Simulation summary

| Formula | Space group | Case | Functional | Result | lab value |
|---|---|---|---|---|---|
| Ti2Ni3 | C2/m, no. 12 | same cell size and shape as Ti2Pt3 | LDA | density of states within about 0.2 eV of the Fermi level 1.158 states/eV per atom | - |
| Ti3Zn2Ga | P4/mmm, no. 123 | - | AM05 | density of states within about 0.2 eV of the Fermi level 0.946 states/eV per atom | - |
| HfZr3Zn2 | P4mm | on the lattice of HfZr3Cu2 | mBEEF | density of states within about 0.2 eV of the Fermi level 0.943 states/eV per atom | - |
| Mg2LaAs2 | P-3m1, no. 164 | - | SOGGA | density of states within about 0.2 eV of the Fermi level 0.367 states/eV per atom | - |
| TiNiSi4 | R-3m | - | MN12-L | density of states within about 0.2 eV of the Fermi level 0.306 states/eV per atom | - |
| InAl2NSb2 | Imm2, no. 44 | - | LAK | density of states within about 0.2 eV of the Fermi level 0.037 states/eV per atom | - |
| WN | Pm-3m | - | LDA | density of states within about 0.2 eV of the Fermi level 0.285 states/eV per atom | - |
| YIrP | P-62m, no. 189 | - | r2SCAN+SOC | density of states within about 0.2 eV of the Fermi level 0.396 states/eV per atom | - |
| Ta3C2 | P-3m1, no. 164 | - | PBEsol | density of states within about 0.2 eV of the Fermi level 0.529 states/eV per atom; Drude plasma energy (mean over directions) 4.318 eV; Drude plasma energy (in the basal plane) 4.659 eV; Drude plasma energy (along c) 3.541 eV; resistivity times mean free path, ρλ (mean over directions) 11.99 10⁻¹⁶ Ω m²; resistivity times mean free path, ρλ (in the basal plane) 10.59 10⁻¹⁶ Ω m² | - |
| Ca2CuB | R3m, no. 160 | - | mBEEF | density of states within about 0.2 eV of the Fermi level 0.641 states/eV per atom | - |
| orthorhombic platinum monogermanide | - | +1.5% isotropic strain within the (001) plane | r2SCAN+D3(BJ)-ATM | density of states within about 0.2 eV of the Fermi level 0.223 states/eV per atom; energy relative to the unstrained cell 5.311 meV/atom; mean in-plane stress, positive in tension 3.493 GPa | - |
| Sc3Ru2Ni | P4/mmm, no. 123 | - | vdW-DF3-opt1 | density of states within about 0.2 eV of the Fermi level 0.381 states/eV per atom | - |
| CuInAg | P21/m, no. 11 | - | LDA | density of states within about 0.2 eV of the Fermi level 0.253 states/eV per atom | - |
| ZrNi4Sn | F-43m, no. 216 | - | HSE06 | density of states within about 0.2 eV of the Fermi level 0.746 states/eV per atom | - |
| ordered ScSb0.2As0.8 | Immm, no. 71 | - | r2SCAN | density of states within about 0.2 eV of the Fermi level 0.124 states/eV per atom | - |
| A15 iron | Pm-3n, no. 223 | - | HSE06 | density of states within about 0.2 eV of the Fermi level 0.367 states/eV per atom; spin polarisation near the Fermi level -36.14 %; largest spin moment on one atom 3.164 μB | Fe (γ, Fm-3m): ordered moment = 0.7 μB (for Fe, neutron diffraction) |
| Ca2IrCuN2 | Pmmm, no. 47 | - | EV93 | density of states within about 0.2 eV of the Fermi level 0.315 states/eV per atom | - |
| YAgO | P4/nmm, no. 129 | - | HSE06 | density of states within about 0.2 eV of the Fermi level 0.128 states/eV per atom; shear modulus (Hill average) 29.16 GPa; Young's modulus (Hill average) 76.95 GPa; elastic constant C11 126.0 GPa; elastic constant C12 69.93 GPa; elastic constant C13 38.64 GPa | - |
| Fe6ZnGe | P4/mmm | +0.8% biaxial strain in the (001) plane | OFR2 | density of states within about 0.2 eV of the Fermi level 0.437 states/eV per atom; spin polarisation near the Fermi level -43.85 %; largest spin moment on one atom 2.517 μB | - |
| Sc3O | P6322, no. 182 | - | LDA | density of states within about 0.2 eV of the Fermi level 1.467 states/eV per atom | - |
| Hf2ZnIn | P4/mmm, no. 123 | - | MGGAC | density of states within about 0.2 eV of the Fermi level 0.801 states/eV per atom; mean Fermi velocity 3.243 10⁵ m/s | - |
| TaMoCN | Pmn21, no. 31 | - | rev-vdW-DF2 | density of states within about 0.2 eV of the Fermi level 0.390 states/eV per atom | - |
| K2HgF5 | P4/mmm, no. 123 | - | r2SCAN | density of states within about 0.2 eV of the Fermi level 0.618 states/eV per atom | - |
| ordered W0.5Mo1.5Ta | Cmm2, no. 35 | - | WC | density of states within about 0.2 eV of the Fermi level 0.553 states/eV per atom | - |